Calculated properties

| Crystal | Symmetry | Theory | Result |
|---|---|---|---|
| Y₄ZnGa₃ | Pmm2, #25 | r²SCAN | volume 23.9 Å³ per atom |
| Sc₃SnTe₂ | C2/m, #12 | r2SCAN+rVV10 | volume 25.3 Å³ per atom |
| SrAu₂In₃ | C2/m, #12 | r²SCAN | enthalpy of formation -0.55 eV/atom |
| NaAs₄O₆Br | Pnma, #62 | r2SCAN+rVV10 shifted to the HSE06 gap | refractive index in the long-wavelength limit 1.99; optical dielectric constant 3.94; refractive index at a wavelength of 589 nm 2.04; birefringence Δn at long wavelengths 0.154; birefringence at 589 nm 0.176; Vd 25 |